DFT results

- Cu1 Mg5 Zn1 in P4/mmm, #123: DFT-r2SCAN states at the Fermi level 0.35 per eV per atom
- Ag2 Ba2 Zn15 in R-3m, #166: DFT-r2SCAN states at the Fermi level 0.39 per eV per atom
- Ba3LaAg4 in Pm: DFT-r2SCAN states at the Fermi level 0.87 per eV per atom
- Ir1 Zn4 in I4/m, #87: DFT-r2SCAN states at the Fermi level 0.31 per eV per atom
- Ge2 Sc1 Zr1 in P2/c, #13: DFT-r2SCAN states at the Fermi level 0.30 per eV per atom
- Mo1 Rh4 V3 in Pmma, #51: DFT-r2SCAN states at the Fermi level 0.91 per eV per atom
- Si1 Y1 Zn11 in C2/m, #12: DFT-r2SCAN states at the Fermi level 0.23 per eV per atom
- Co3 Fe5 in C2/m, #12: DFT-r2SCAN states at the Fermi level 0.35 per eV per atom
- Co1 Rh1 V1 Zn1 in P4mm, #99: DFT-r2SCAN states at the Fermi level 0.58 per eV per atom
- Bi2 Sr2 Zn1 in Ibam, #72: r2SCAN+rVV10 states at the Fermi level 0.027 per eV per atom
- Ba1 Ir1 Sn5 in P4/mmm, #123: DFT-r2SCAN states at the Fermi level 0.28 per eV per atom
- Hf3 Ni1 Pt2 Zn3 in P-62m, #189: DFT-r2SCAN states at the Fermi level 0.56 per eV per atom
- Al6 Ca1 Y2 in P6/mmm, #191: DFT-r2SCAN states at the Fermi level 0.38 per eV per atom
- Mg2 Sn2 Sr1 in P2_1/m, #11: DFT-r2SCAN states at the Fermi level 0.13 per eV per atom
- Ag7Zn2Al2 in Imm2: DFT-r2SCAN states at the Fermi level 0.25 per eV per atom
- Al1 C2 P1 Ti4 in P-6m2, #187: DFT-r2SCAN states at the Fermi level 0.51 per eV per atom
- Al1 Mn1 Ta6 in Pm-3, #200: DFT-r2SCAN states at the Fermi level 0.71 per eV per atom
- Ir5 W3 in Cmmm, #65: DFT-r2SCAN states at the Fermi level 0.57 per eV per atom
- Pt1 Y1 Zr1 in Pnma, #62: DFT-r2SCAN states at the Fermi level 0.78 per eV per atom
- La1 Pd2 in Cmcm, #63: DFT-r2SCAN states at the Fermi level 0.43 per eV per atom
- Ga1 La3 Te2 in Fddd, #70: r2SCAN+rVV10 states at the Fermi level 0.35 per eV per atom
- AuSn2As3 in Cc: r2SCAN+rVV10 states at the Fermi level 0.075 per eV per atom
- La2 Zn3 in Cmcm, #63: DFT-r2SCAN states at the Fermi level 0.92 per eV per atom
- MnRh12Ir3 in P4/mmm: DFT-r2SCAN states at the Fermi level 1.07 per eV per atom
- Cu2 S1 Y4 in C2/m, #12: DFT-r2SCAN states at the Fermi level 0.62 per eV per atom
- Ag1 Au1 Cu1 Ga1 in F-43m, #216: DFT-r2SCAN states at the Fermi level 0.26 per eV per atom
- Zr2VSi2 in P4/mbm: DFT-r2SCAN states at the Fermi level 0.55 per eV per atom
- Mo1 Pt3 W1 in C2/m, #12: DFT-r2SCAN states at the Fermi level 0.65 per eV per atom
- S5 Si1 Y6 in C2/m, #12: DFT-r2SCAN states at the Fermi level 0.35 per eV per atom
- HoRh in Pm-3m: DFT-r2SCAN states at the Fermi level 0.41 per eV per atom
- Mn12 P5 in I4/m, #87: DFT-r2SCAN states at the Fermi level 0.39 per eV per atom
- Ag3 In2 La1 in C2/m, #12: DFT-r2SCAN states at the Fermi level 0.34 per eV per atom